First-principles data

Task: estimate the r2SCAN meta-GGA result for Cu3GaNi12V4 in #11.
Answer: density 8.74 g/cm³, energy above competing phases 31 meV/atom, cohesive energy 4.63 eV/atom and states at Fermi level 0.56 per eV per atom

Task: estimate the r2SCAN meta-GGA result for Co3Ni in #129.
Answer: formation energy 0.00 eV per atom

Q: What does r2SCAN meta-GGA give for CdO22P8Sn in #2?
A: The formation energy is -2.13 eV per atom.

Task: estimate the HSE06+D3 result for BiClS13Ti6 in #1.
Answer: formation energy -1.31 eV per atom

Task: estimate the r²SCAN+U result for the (010) surface of Ti13W2O32 in Pmm2 (on: anion).
Answer: adsorption energy of H on an anion -0.48 eV

Task: estimate the DD-RSH-CAM with spin-orbit coupling result for CdBeTe2 in Pna21.
Answer: computed band gap 2.73 eV

Q: What does r2SCAN meta-GGA give for Os2GeSi in P21?
A: The volume is 14.1 Å³ per atom.

Task: estimate the r²SCAN+U ΔSCF, scaled to measurement result for Sr2LaAlO5 in Ima2 (site: Sr2).
Answer: estimated energy of Ce³⁺'s lowest 4f-5d absorption 2.71 eV